Compound & Space group & Case & Theory & Remark & Result \\
\hline
Hf3Rh2PdAl3 & P31m & neutral rhodium-on-aluminum antisite defect (Rh_{Al}), supercell size: 27 atoms & r2SCAN & - & DOS near EF (about ±0.4 eV) 0.538 states/eV per atom \\
Zr2TiGeO8 & P1 & - & HISS & - & computed largest eigenvalue gap in the neighborhood of the Fermi level 5.546 eV; computed HOMO-LUMO energy gap ΔEHL 5.546 eV \\
ScZrSnC & P-3m1 & Nb substituting for Sc, 1 in 8 & PBEsol & - & substitutional energy 0.0 eV \\
Zr6FeSb2 & P-62m & titanium substituting for zirconium (Ti_{Zr}) (13-fold site), x_Ti = 8.33% & PBEsol & - & DOS near EF (about ±0.4 eV) 0.962 states/eV per atom \\
RhPt2Cu8 & C2/m & - & PBEsol & - & Debye temperature ΘD from the average sound velocity 323.6 K \\
PbAl2ZrO6 & P-3m1 & (10-10) surface, film thickness 11.9 Å & HSE06 & - & computed direct gap Eg,dir 3.126 eV \\
La2NbO5 & I4/m & neutral O vacancy (next to 1 Nb), 32-atom cell & r2SCAN+D3(BJ) & doubtful & net spin magnetization integrated over the cell 0.500 Bohr magnetons; maximum local spin moment 0.122 Bohr magnetons \\
CoNi2Cu5 & R3m & - & EAM (force field) & - & incompressibility 139 GPa \\
TaCrGe & - & (10-10)-oriented film, thickness: approx. 12 Å, indexing: ordered cell, substitution: Zr for outermost Ta & HISS & - & computed Eg 0.0 eV \\
Ca6Cu2N4SO & I4/mmm & - & vdW-DF3-opt2 & - & DOS near EF (about ±0.4 eV) 0.471 states/eV per atom \\
Ti6GaSn2 & P31m & neutral gallium-on-tin antisite defect (Ga_{Sn}), 27-atom supercell, referenced to the pure elements & rev-vdW-DF2 & doubtful: it includes the strain energy of another functional's geometry & energy of formation 0.0 eV \\
TaPd & P4/nmm & (100) surface, film thickness 4.9 Å & PBEsol+DMFT & - & computed Eg 0.0 eV \\
InGaAl4As6 & Cm & neutral vacancy on the arsenic sublattice (V_{As}) (site 1 of 6), supercell size: 36 atoms & vdW-DF-C09 & - & net spin magnetization integrated over the cell 1 Bohr magnetons; maximum local spin moment 0.279 Bohr magnetons \\
ZrTi2V2N5 & I4/mmm & (110) surface, film thickness 4.2 Å & HSE06 & - & computed Eg 0.0 eV \\
Nb2MnPd & P4/mmm & - & PBEsol & without LO-TO splitting & highest-frequency Γ mode without LO–TO splitting 238 1/cm \\
Fe2Pt2PdNi3 & C2/m & - & PBEsol+DMFT & - & computed Eg 0.0 eV \\
In6Ga2As4Sb3P & Fmm2 & - & CAM-B3LYP & - & computed Eg 2.5 eV \\
Ti2Pt3 & Cmcm & - & MEAM (force field) & - & GH 79.04 GPa; VRH-averaged elastic modulus E 212.2 GPa; νH 0.342; polycrystalline longitudinal sound velocity 4.769 km/s; speed of sound (shear waves, polycrystal) 2.334 km/s; Debye temperature ΘD from the average sound velocity 312.5 K \\
TiNb2Cu & P4mm & neutral titanium-on-niobium antisite defect (Ti_{Nb}) (next to 2 Cu, 8 Nb and 4 Ti), 32-atom supercell, referenced to the pure elements & HSE06 & doubtful: it includes the strain energy of another functional's geometry & energy of formation 0.3 eV \\
Sr2LaRh & R3m & - & r2SCAN+SOC & - & formation energy per atom -0.3 eV/atom \\
SrCa5Ag6 & P2/m & neutral strontium-on-calcium antisite defect (Sr_{Ca}) (site 2 of 3), 24-atom supercell, referenced to the pure elements & OFR2 & doubtful: it includes the strain energy of another functional's geometry & energy of formation 0.1 eV \\
Cs4CuBr3 & Cmmm & - & PBEsol & - & computed Eg 2.4 eV \\
HfTaNbC3 & P4mm & neutral C vacancy (next to 4 Nb and 2 Ta), 48-atom cell & r2SCAN+SOC & - & DOS near EF (about ±0.4 eV) 0.280 states/eV per atom \\
MoRu2Al & P4/mmm & (110) surface, film thickness 4.2 Å & HSE06 & - & computed Eg 0.0 eV \\